crystal & space group & system & functional & result \\
\hline
C15 Co$_2$Ti & - & - & vdW-DF2 & density of states within about 0.4 eV of the Fermi level 1.478 states/eV per atom; spin polarisation near the Fermi level -24.40 %; largest spin moment on one atom 0.696 μB \\
Ga2AlPAs2 & C2 & neutral As vacancy (site 3 of 4), 48-atom cell & DFT (r2SCAN) & net spin moment of the cell 1 μB; largest spin moment on one atom 0.182 μB \\
BaIr8P4 & I4/m & (110) surface, 7.3 Å film & r2SCAN+SOC & work function 5.25 eV \\
IrTi & Cmcm, orthorhombic & (010) slab, d$_{slab}$ = 8.2 Å & DFT (r2SCAN) & mean distance to the nearest neighbour 2.638 Å; distance between the film's outermost nuclei 6.539 Å; shortest distance between two atoms 2.546 Å \\
TiAg$_2$BaF$_8$ & P2/m, monoclinic & substitutional vanadium impurity at the titanium site, 1 of 4 replaced & hybrid DFT (HSE06) & calculated widest gap near the Fermi level 3.196 eV; calculated gap between filled and empty levels 3.196 eV; net spin moment of the cell 1 μB; largest spin moment on one atom 0.829 μB \\
HfZrZn2 & P4/mmm & - & DFT (r2SCAN) & lattice constant a 3.296 Å; lattice constant c 6.622 Å \\
GaNi$_2$Y$_2$ & Immm, orthorhombic & (010) slab, d$_{slab}$ = 13.2 Å & mBEEF & density of states within about 0.2 eV of the Fermi level 0.781 states/eV per atom \\
zinc-blende MgSe & - & substitutional silver impurity at the magnesium site, 1 of 27 replaced & PET-OMat-S (machine-learned potential) & substitution energy 2.50 eV \\